DFT results

monoclinic hafnia [P2_1/c], carbon–hydrogen complex (C_{O}–H_{i})
functional: HSE06
binding energy (positive if they attract) (Fermi level at mid-gap): 1.56 eV
binding energy (positive if they attract) (Fermi level at the conduction band's bottom): -0.19 eV
binding energy (positive if they attract) (between neutral defects): 4.14 eV

baddeleyite (zirconium dioxide), aluminum–calcium complex (Al_{Zr}–Ca_{Zr})
functional: r2SCAN
remark: the host may rearrange around Al_Zr–Ca_Zr(-1); the host may rearrange around Ca_Zr(0)
binding energy (positive if they attract) (Al_Zr(-1) + Ca_Zr(0) → Al_Zr–Ca_Zr(-1)): 1.23 eV

α-quartz silicon dioxide, boron–lithium complex (B_{Si}–Li_{i})
functional: r2SCAN
binding energy (positive if they attract) (B_Si(0) + Li_i(+1) → B_Si–Li_i(+1)): 0.42 eV
binding energy (positive if they attract) (B_Si(-1) + Li_i(+1) → B_Si–Li_i(0)): 1.45 eV

HfZrO4 [Pc], La on Zr's site next to Ti on Hf's site, an ordered alloy
functional: HSE06
remark: the host may rearrange around La_Zr–Ti_Hf(+1)
binding energy (positive if they attract) (La_Zr(0) + Ti_Hf(+1) → La_Zr–Ti_Hf(+1)): 0.44 eV